gaseous WCp(CO)2, name: dicarbonyl(cyclopentadienyl)tungsten
functional: G0W0@ωB97X-D3(BJ)//ωB97X-D3(BJ)
remark: not checked against measurements; a ground state's spin is unsure
EB of occupied level 1 (numbered from the HOMO, degenerate levels grouped): 7.2 eV
EB of occupied level 2 (numbered from the HOMO, degenerate levels grouped): 7.3 eV
EB of occupied level 3 (numbered from the HOMO, degenerate levels grouped): 7.9 eV
EB of occupied level 4 (numbered from the HOMO, degenerate levels grouped): 8.1 eV
EB of occupied level 5 (numbered from the HOMO, degenerate levels grouped): 8.1 eV
EB of occupied level 6 (numbered from the HOMO, degenerate levels grouped): 9.9 eV

gaseous NbCl4(NCO), name: tetrachloro(isocyanato)niobium
functional: G0W0@ωB97X-D3(BJ)//ωB97X-D3(BJ)
remark: not checked against measurements
EB of occupied level 1 (numbered from the HOMO, degenerate levels grouped): 11.2 eV
EB of occupied level 2 (numbered from the HOMO, degenerate levels grouped): 11.5 eV
EB of occupied level 3 (numbered from the HOMO, degenerate levels grouped): 12.0 eV
EB of occupied level 4 (numbered from the HOMO, degenerate levels grouped): 12.3 eV
EB of occupied level 5 (numbered from the HOMO, degenerate levels grouped): 13.0 eV
EB of occupied level 6 (numbered from the HOMO, degenerate levels grouped): 13.4 eV

gaseous W(CO)(NH3), name: ammine(carbonyl)tungsten
functional: G0W0@ωB97X-D3(BJ)//ωB97X-D3(BJ)
remark: not checked against measurements
EB of occupied level 1 (numbered from the HOMO, degenerate levels grouped): 5.3 eV
EB of occupied level 2 (numbered from the HOMO, degenerate levels grouped): 6.7 eV
EB of occupied level 3 (numbered from the HOMO, degenerate levels grouped): 7.2 eV
EB of occupied level 4 (numbered from the HOMO, degenerate levels grouped): 7.5 eV
EB of occupied level 5 (numbered from the HOMO, degenerate levels grouped): 13.4 eV
EB of occupied level 6 (numbered from the HOMO, degenerate levels grouped): 13.6 eV

gaseous NbBr5, name: niobium pentabromide
functional: G0W0@ωB97X-D3(BJ)//ωB97X-D3(BJ)
remark: not checked against measurements
EB of occupied level 1 (numbered from the HOMO, degenerate levels grouped): 10.1 eV
EB of occupied level 2 (numbered from the HOMO, degenerate levels grouped): 10.5 eV
EB of occupied level 3 (numbered from the HOMO, degenerate levels grouped): 11.1 eV
EB of occupied level 4 (numbered from the HOMO, degenerate levels grouped): 12.0 eV
EB of occupied level 5 (numbered from the HOMO, degenerate levels grouped): 12.8 eV
EB of occupied level 6 (numbered from the HOMO, degenerate levels grouped): 13.0 eV